Within r2SCAN, Lu substituting for Sc in ScNi2Ag (space group P4/mmm) (25% Lu) (remark: doubtful: differences from other cells or methods may come from unequal k-meshes, smearings or other settings) is found to have a DOS within ~0.4 eV of E_F of 0.395 states/eV per atom.